Calculated properties

tetragonal strontium magnesium tungstate, (1 0 0) surface plane, film thickness 5.6 Å by DFT (PBEsol) → ionization potential 4.9 eV
CdHgS2 (#156), (11-20) surface plane, film thickness 4.2 Å by HSE06@PBE → ionization potential 6.6 eV